Compound; Symmetry; Case; Theory; Remark; Result
Bi1 Sb1 Te3; P2/m; tantalum-for-bismuth substitution (Ta_Bi), alloy with an ordered atomic arrangement; DD-RSH-CAM; "a further charge may be stable; this method missed its lab check"; "highest stable charge 2 e; lowest stable charge 0.00 e"
sinoite (disilicon dinitride oxide); -; arsenic-for-nitrogen substitution (As_N); HSE06; a further charge may be stable; highest stable charge 2 e
rutile titania; -; tantalum-for-titanium substitution (Ta_Ti); DD-RSH-CAM; "a further charge may be stable; this method missed its lab check"; "highest stable charge 1 e; lowest stable charge 0.00 e"
β-carborundum; -; calcium-for-carbon substitution (Ca_C); r²SCAN with HSE06 band edges; -; "highest stable charge 4 e; lowest stable charge 0.00 e"